Computed values

Nb4C2PS [#187], N substituting for C (N(C)), doped at 1 in 8, biaxially strained by +2.4% in the (0001) plane; r²SCAN (remark: doubtful); substitutional energy: -0.3 eV
Sn2BiSb3Te8 [#8], nanosheet, thickness 1 layer; revPBE; CBM depth below vacuum: 4.2 eV
AlVC2 [P63mc]; PET-OMat-S (machine-learned potential); compression modulus: 157 GPa
rhombohedral Ca3SiO5, As substituting for O (As(O)) (site 1 of 9), 1 of 15 replaced; PBE+D3(BJ); computed largest energy gap near the Fermi level: 2.911 eV; computed energy of the lowest unoccupied state relative to the highest occupied state: 0.000 eV
rock-salt PbTe [Fm-3m], (110) surface, 4.6 Å film; PBE; CBM depth below vacuum: 3.6 eV [expt.: PbTe (Fm-3m): electron affinity = 4.7 eV]
Ba2SrCaTi4O12 [#44]; LDA; mean interatomic distance between calcium and its 12 nearest neighbouring atoms: 2.724 Å
W2MoSi6 [#69], (0 0 1)-oriented surface, t_film = 13.6 Å; PBEsol; vacuum work function: 4.4 eV
Sc2TiSiO7 [#8], neutral vacancy on the Sc sublattice (V(Sc)), 33-atom host supercell; PBEsol; average outward displacement of the defect's nearest neighbors: 0.245 Å; maximum host-atom displacement: 0.533 Å
GaAl3Sb2As2 [#6]; LDA; electron effective mass: 0.08 m_e
WMo2S6 [#8], nanosheet, thickness 1 layer; PBE+D3(BJ); computed electronic band gap: 1.7 eV
Li2Pt3B [P4332], (001) surface, 8.4 Å film; BLYP; vacuum work function: 4.0 eV
WMoSe3Te [#44], neutral vacancy on the Mo sublattice (V(Mo)), pure-element reservoirs, 24-atom supercell; PBE+D3(BJ); ΔEf: 4.9 eV
rock-salt ZnO [#225], (0 0 1)-oriented surface, t_film = 6.4 Å; PBE; E_surf: 0.6 J/m2
MnB2 [#191], neutral vacancy on the B sublattice (V(B)), 24-atom host supercell; PBE; electronic density of states near the Fermi level (within about 0.4 eV): 0.313 states/eV per atom; net μ_spin per cell: 0.001 μ_B; largest local magnetic moment (spin contribution): 2.055 μ_B
VRuN [#119], O substituting for N (O(N)) (next to 2 Ru and 4 V), 1 of 10 replaced; PBE; substitutional energy: -1.4 eV
wurtzite MgTe [#186], (10-10)-oriented surface, t_film = 4.0 Å; PBE; E_surf: 0.2 J/m2
HfZrGe2O8 [I-4m2], Sb substituting for Ge (site 1 of 2), 1 in 6; PBEsol (remark: doubtful: the moment doesn't fit the electron count, so bands are partly filled on this k-mesh); net μ_spin per cell: 0.776 μ_B; largest local magnetic moment (spin contribution): 0.133 μ_B
FePTe3 [#148], nanosheet, 2 monolayers; rev-vdW-DF2 (remark: doubtful); cleaving energy: 0.5 J/m2
W2Cr5 [C2/m], (110) surface, 4.0 Å film; r²SCAN (remark: doubtful); electronic density of states near the Fermi level (within about 0.2 eV): 1.024 states/eV per atom
CdGeN2 [P3m1], under +1% of biaxial strain in the (0001) plane (on the ordered crystal's own axes); RPBE (remark: doubtful); electronic density of states near the Fermi level (within about 0.4 eV): 0.130 states/eV per atom
Ga4Se3S [Cm], sheet, 2 layers; r²SCAN+D3(BJ); hole effective mass (harmonic mean over directions): 3.302 m_e
ordered ZrTe0.5Se1.5, nanosheet; PW91 (remark: doubtful: it includes the strain energy of another functional's geometry); ΔE_mix vs. isostructural 2D ZrTe2 and 2D ZrSe2: 8.857 meV per atom
ordered Sc0.25Al0.75N [#8], (0 1 0)-oriented surface, t_film = 4.8 Å; PBE; E_surf: 1.8 J/m2
PbSnSe2 [#123]; PBEsol; unit-cell parameter a: 4.264 Å; length of lattice vector c: 6.039 Å; volumetric mass density: 7.316 g/cc; average distance from each atom to its closest neighbor: 3.015 Å; mean interatomic distance between selenium and its 6 nearest neighbouring atoms: 3.017 Å
CsRbTeBr6 [F-43m], neutral Rb vacancy, 36-atom cell, from the pure elements; SevenNet-l3i5+D3(BJ) (machine-learned potential); ΔEf: 3.9 eV
HfNb3Ti2C6 [#12]; PET-OMat-S (machine-learned potential); Voigt–Reuss–Hill shear modulus: 172.7 GPa; Young's modulus E in the Hill approximation: 424.4 GPa
TiNbAl4 [#38], (0 1 0)-oriented surface, t_film = 3.9 Å; PBE; average distance from each atom to its closest neighbor: 2.694 Å; z_max − z_min of the slab's atomic positions: 2.272 Å; shortest interatomic distance: 2.592 Å
LaAgO2 [#166], (11-20)-oriented surface, t_film = 3.8 Å; HSE06@PBE; computed electronic band gap: 4.0 eV
Ge3Si3N8 [Imm2], O substituting for N (site 4 of 4), 1 in 16; MACE-MPA-0 (machine-learned potential); substitutional energy: -1.7 eV
MgScPtSi [P63mc], (10-10) surface, 11.2 Å film; LDA (remark: doubtful: it includes the strain energy of another functional's geometry); E_surf: 1.7 J/m2
SnPtS2Se2 [#12], nanosheet, 3 monolayers; r²SCAN+rVV10+SOC; hole effective mass (harmonic mean over directions): 0.334 m_e
SiGe2C5 [I-42m]; PET-OMat-S (machine-learned potential); compression modulus: 222 GPa